{"formula": "Al₃ZnCo₂", "sg": "No. 123", "xc": "N12", "net magnetic moment μ [μ_B/atom]": 0.1}
{"formula": "VTc", "sg": "Pm-3m", "case": "(110) surface, 10.6 Å film", "xc": "r²SCAN+SOC", "workfunction [eV]": 4.7}
{"formula": "W₃Si₅C₈", "sg": "No. 6", "case": "N_{C} defect (site 6 of 8), sublattice concentration 1/16", "xc": "HSE06", "remark": "doubtful: the cells may differ in a second way, such as a distortion that only some of them made, so their differences needn't come from the stated change", "substitution energy E_sub [eV]": -1.2}
{"formula": "Mn₂CaI₆", "sg": "No. 162", "case": "S_{I} defect, sublattice concentration 1/18", "xc": "DD-PBE0", "computed largest spacing between adjacent energy levels near the Fermi level [eV]": 2.422, "net spin magnetisation per cell [μ_B]": 29, "highest spin moment of any atom [μ_B]": 4.524}
{"formula": "TiNi3Al4", "sg": "I4/mmm", "case": "(100) surface, 5.8 Å film", "xc": "r2SCAN", "γ_surf [J m⁻²]": 1.9}
{"formula": "Sn₂Pb₂MgSe₅", "sg": "No. 44", "xc": "HSE06", "computed direct band gap [eV]": 0.626}
{"formula": "half-Heusler HfRhAs", "sg": "F-43m", "case": "(110) surface, 6.4 Å film", "xc": "r²SCAN+SOC", "computed E_gap [eV]": 0.0}
{"formula": "VSe", "sg": "No. 194", "case": "P_{V} defect, sublattice concentration 1/18", "xc": "PBEsol+DMFT", "remark": "not the ground state", "largest long-lived d-shell local moment in the paramagnetic state [μ_B]": 2.988, "largest instantaneous d-shell magnetic moment [μ_B]": 3.127}
{"formula": "Ga₆LaCa₂", "sg": "No. 191", "case": "(10-10) surface plane, 6.4-Å-thick slab", "xc": "PBEsol", "γ_surf [J m⁻²]": 1.1}
{"formula": "Al₂GaP₃", "sg": "No. 186", "case": "neutral V_{P} defect (next to 3 Al and 1 Ga), supercell size: 36 atoms, reference: pure elements", "xc": "HSE06", "remark": "doubtful: it includes the strain energy of another functional's geometry", "formation energy [eV]": 4.6}
{"formula": "Zr₂La₂GeO₉", "sg": "No. 12", "case": "F_{O} defect (site 7 of 7), sublattice concentration 1/18", "xc": "PBEsol", "substitution energy E_sub [eV]": 1.0}
{"formula": "TaZrHfS₆", "sg": "No. 149", "case": "atomically thin sheet, 1 ML", "xc": "vdW-DF-cx", "remark": "doubtful: it includes the strain energy of another functional's geometry", "formation energy from the elements [eV/atom]": -1.5}